Within r²SCAN+rVV10, the band of the rock of SiH2 bonded to two Ge (one mode per cell) at the reacting site before the step SiH2* → SiH* + H* (bridging neighbouring atoms of two dimers in one row (Ge and Ge)) on Si(001)-(2×1) with its outermost layer of Ge, otherwise bare (2.4 nm² cell) (remark: not checked against measurements) is found to have an infrared intensity I⊥ (per cell, field perpendicular to the surface plane) of 0.8 km/mol.

Within rev-vdW-DF2, the band of the symmetric Ru-C stretch of CH bonded to two C and Ru (one mode per cell) at the reacting site after the step O-H* + RuCp2 → O-Ru(C5H5)* + CpH on hydroxylated (-111)-oriented monoclinic HfO2 surface with 2.3 × 10¹⁴ terminal and 2.3 × 10¹⁴ bridging OH per cm² (1.3 nm² cell) (remark: not checked against measurements; the product may have lower forms) is found to have an infrared intensity I⊥ (per cell, field perpendicular to the surface plane) of 2.0 km/mol.

The band of the bend of CH bonded to two C and Ru (mixed with the C-C stretch of CH bonded to two C and Ru; the 4th highest in wavenumber of 7 such; one mode per cell) at the reacting site after the step C5H5* → C5H4* + H* (earlier: Cp is adsorbed alone) on pristine Ru(0001) (1.0 nm² cell) was studied in rev-vdW-DF2 (remark: not checked against measurements; the product may have lower forms), where its infrared intensity I⊥ (per cell, field perpendicular to the surface plane) equals 0.0 km/mol.

Within rev-vdW-DF2, the band of the torsion of CH3 bonded to Si (mixed with the motion of the slab's own bonds; the higher in wavenumber of 2 such; one mode per cell) at the reacting site after the step SiMe3Cl → SiMe3* + Cl* on bare (0001) surface of α-Al2O3 (1.4 nm² cell) (remark: not checked against measurements; other bonds also changed, which the equation doesn't show; the product may have lower forms; less sure, as it couples to atoms that were held) is found to have an infrared intensity I⊥ (per cell, field perpendicular to the surface plane) of 13 km/mol.

Within r²SCAN+rVV10, the band of the torsion of CH3 bonded to N (mixed with the antisymmetric Hf-N stretch of N bonded to two C and Hf; rock of CH3 bonded to N; one mode per cell) at the reacting site before the step O-H* + O-Hf(C5H5)(NMe2)2* → (O)2Hf(C5H5)(NMe2)* + HNMe2 (earlier: HfCp(NMe2)3 binds at O-H and loses NMe2 as HNMe2) on a-SiO2 terminated by OH at an areal density of 4.1 nm⁻² (1.5 nm² cell) (remark: not checked against measurements; one small patch, and a learned potential made the glass) is found to have an infrared intensity I⊥ (per cell, field perpendicular to the surface plane) of 1.4 km/mol.

Within rev-vdW-DF2, the band of the C-C stretch of CH bonded to two C and Mo (mixed with the C-C stretch of CH bonded to two C and two Mo; bend of CH bonded to two C and two Mo; one mode per cell) at the reacting site after the step RuCp2 → Ru(C5H5)* + C5H5* on pristine Mo(110) (1.1 nm² cell) (remark: not checked against measurements; the product may have lower forms) is found to have an infrared intensity I⊥ (per cell, field perpendicular to the surface plane) of 2.3 km/mol.

Within PBEsol, the band of the Ir-H stretch of IrH bonded to 9 Ir and Si (one mode per cell) at the reacting site after the step SiH3* → SiH2* + H* (earlier: SiH4 dissociates at its bond to H) on pristine Ir(111) (1.0 nm² cell) (remark: not checked against measurements; one H had left the Si atom beforehand, which the equation doesn't show; the product may have lower forms) is found to have an infrared intensity I⊥ (per cell, field perpendicular to the surface plane) of 0.3 km/mol.

Within r²SCAN+rVV10, the band of the symmetric N-H stretch of weakly hydrogen-bonded NH2 bonded to Si (one mode per cell) at the reacting site after the step N-H* + Hf(NMe2)4 → N-Hf(NMe2)3* + HNMe2 on NH2/NH-terminated amorphous Si3N4 (4.3 NH2/nm², 4.3 NH/nm²) (1.2 nm² cell) (remark: not checked against measurements; one small patch, and a learned potential made the glass; the product may have lower forms) is found to have an infrared intensity I⊥ (per cell, field perpendicular to the surface plane) of 1.4 km/mol.